r2SCAN+rVV10 run on Pbcn HfO2 (101) slab in vacuum (8 cation layers), hkl in the 4.9 × 5.7 × 5.2 Å cell setting, 3 H2O/41 Å² adsorbed on each face (remark: not checked against measurements) finished: mean bond length of OH bound to 2 cations (at the surface) = 2.13 Å, mean Bader charge of OH bound to 2 cations (at the surface) = -0.69 e, mean bond length of H2O bound to 1 cation (at the surface) = 2.30 Å, mean Bader charge of H2O bound to 1 cation (at the surface) = 0.02 e